Computed values

| Crystal | Space group | Case | Method | Result |
|---|---|---|---|---|
| Sc2GeSe | R-3m | +3.38% shear deformation between [0001] and [1-100] | WC | near-Fermi-level density of states (DOS, window half-width ≈ 0.2 eV) 0.221 states/eV per atom; mean carrier speed at the Fermi energy 5.168 10⁵ m/s |
| CoAsO4 | C2/m | -1.2% biaxial strain in the (100) plane | rVV10 | energy relative to the unstrained structure 4.490 meV/atom; ⟨σ_∥⟩ (tension positive) -5.699 GPa |
| CsCo2P2 | I4/mmm | -0.8% strain applied along the [001] axis | GAM | computed VBM–CBM gap 0.0 eV |
| wurtzite magnesium selenide | - | +2.4% (11-20) biaxial strain | DFT (PBEsol) | lowest zone-center optical phonon frequency (negative if imaginary) 53.53 1/cm; Tr(κ_L)/3 at 300 K 17.85 W m-1 K-1; phonon thermal conductivity perpendicular to the c-axis at 300 K 17.14 W m-1 K-1; phonon thermal conductivity along the c-axis at 300 K 19.27 W m-1 K-1; mean phonon thermal conductivity κ_ph at 300 K, excluding phonon-isotope scattering 19.23 W m-1 K-1 |